compound	symmetry	system	method	remark	result
ZrTi2WN2	Amm2	(010) surface, 3.5 Å film	PBEsol	-	work function 3.63 eV
Fe2Co2Ge	-	(0001) film, about 12 Å thick (on the ordered crystal's own axes)	HSE06	-	total magnetic moment per atom 1.87 μB per atom
Cu₅PdY₆	Cmmm, orthorhombic	-	r2SCAN	-	density of states within about 0.4 eV of the Fermi energy 0.634 states/eV per atom
PtAu3	I4/mmm	(100) surface, 10.3 Å film	BEEF-vdW	doubtful	density of states within about 0.2 eV of the Fermi energy 0.322 states/eV per atom
Zn₂AuLa	Cmcm, orthorhombic	(001)-oriented surface, 6.8 Å film	r2SCAN+D3(BJ)-ATM	-	calculated band gap 0.00 eV
Y6As5Bi	C2/m	-	BEEF-vdW	-	density of states within about 0.4 eV of the Fermi energy 0.140 states/eV per atom
Hf₈C₂N₃	C2/m, monoclinic	(110)-oriented surface, 11.0 Å film	r2SCAN	-	surface energy per unit area 2.34 J/m^2
blue gold (In₂Au)	-	substitutional Mo impurity at the Au site (MoAu), 1 in 8	SOGGA	-	density of states within about 0.4 eV of the Fermi energy 0.408 states/eV per atom
GaRhLa₂	P2₁/m, monoclinic	(010)-oriented surface, 7.8 Å film	PBEsol	-	work function 2.96 eV
AlIn₄P₂As₃	Cm, monoclinic	(010)-oriented surface, 4.2 Å film	LDA	-	electron affinity (EA) 3.76 eV
BaSrPt2Ga2	P-3m1	(11-20) surface, 6.5 Å film	HSE06	-	work function 2.93 eV
ordered CdS₀.₅Se₀.₅	P3m1, trigonal	neutral S vacancy (VS) (site 1 of 2), 32-atom cell	mBJ	-	calculated maximum bandgap in the neighbourhood of the Fermi energy 1.791 eV; calculated occupied-unoccupied gap 1.791 eV
GaRh₃Y₂Ge₄	P-4m2, tetragonal	-	HISS	-	density of states within about 0.4 eV of the Fermi energy 0.331 states/eV per atom
MoBa₂O₄	I4/mmm, tetragonal	(001)-oriented surface, 20.2 Å film	LDA	-	density of states within about 0.2 eV of the Fermi energy 0.438 states/eV per atom
NiTiSi₂	P4/nmm, tetragonal	-	PBEsol	-	density of states within about 0.2 eV of the Fermi energy 0.709 states/eV per atom; Voigt–Reuss–Hill shear modulus 99.24 GPa; E_VRH 243.6 GPa; C11 268.0 GPa; C12 116.7 GPa; C13 91.55 GPa
CaGeO₃ perovskite	Pnma, orthorhombic	(100)-oriented surface, 8.0 Å film	vdW-DF3-opt2	doubtful: it includes the strain energy of another functional's geometry	surface energy per unit area 1.34 J/m^2
AgAuZrHf	P4mm, tetragonal	neutral Au-on-Zr antisite defect (AuZr), 32-atom cell, from the pure elements	PBEsol	-	formation enthalpy 0.66 eV
Ir₅Zn₃Cr	Imm2, orthorhombic	-	r2SCAN	-	total magnetic moment per atom 0.14 μB per atom
CrVO4-type AlPO₄	-	substitutional Ge impurity at the P site (GeP), 1 in 8	r2SCAN+D3(BJ)-ATM	-	substitution energy 5.14 eV
B₂CS	I-42d, tetragonal	(110)-oriented surface, 7.3 Å film	r2SCAN+rVV10	-	IP 5.20 eV
Ga₂Sc₆N	Fm-3m, cubic	substitutional Hg impurity at the Ga site (HgGa), 1 in 8	r2SCAN	-	density of states within about 0.4 eV of the Fermi energy 0.836 states/eV per atom
L12 SnNi₃	Pm-3m, cubic	substitutional Zr impurity at the Ni site (ZrNi), 1 in 24	r2SCAN	-	cell parameter a 3.731 Å; avg. dopant–NN distance (12 neighbors) 2.718 Å; volumetric strain based on volume per atom 3.473 %
ZnBeSe₂	P-4m2, tetragonal	neutral Zn vacancy (VZn), 32-atom cell, from the pure elements	SevenNet-l3i5 (machine-learned potential)	-	formation enthalpy 2.90 eV
AlGaZnS₄	I-4, tetragonal	substitutional Hg impurity at the Zn site (HgZn), 1 in 5	r2SCAN+D3(BJ)-ATM	-	calculated maximum bandgap in the neighbourhood of the Fermi energy 3.161 eV; calculated occupied-unoccupied gap 3.161 eV